First-principles data

water-solvated [VO(H3SiO4)(OH)2] complex, tetrahedral, singlet, ligand bound by 1 O, protonated at O ×3; ligand, in any protonation state: silicate
functional: B3LYP-D4/C-PCM with 12 explicit outer waters
V–O(ligand) distance (mean): 1.792 angstrom
mean V=O distance: 1.595 angstrom
mean V–O(hydroxo) distance: 1.744 angstrom
n_HB donated to outer-shell waters: 5
number of H-bonds accepted from outer-shell waters: 4